Within HSE06, K₃P₇ in R3c, no. 161 is found to have a volume of 30.0 Å³ per atom.
IrPSe in Pca21 was studied in rev-vdW-DF2, where its volume equals 16.7 Å³ per atom.
Within r2SCAN, Ge₃NaP₃ in Pmc2₁, no. 26 is found to have an electronic permittivity by r2SCAN of 8.42.
Within r2SCAN+U, F₆FeHg₃ in R32, no. 155 is found to have a volume of 18.2 Å³ per atom.